Q: What does HSE06 on r2SCAN geometries give for a Ga atom (bonded to 4 O; 3.28 Å from the defect) at an O vacancy (charge 0; the missing O was bonded to 2 Ga and 1 Zn; nearest metals Ga at 1.2 Å, Ga at 1.6 Å, Zn at 2.5 Å, Ga at 3.1 Å and Ga at 3.3 Å) in amorphous gallium zinc oxide with an atomic Ga:Zn ratio of 5:1 (remark: such values missed their lab check; a learned potential made the glass)?
A: The NQCC C_Q for Ga-71 is 17.6 MHz.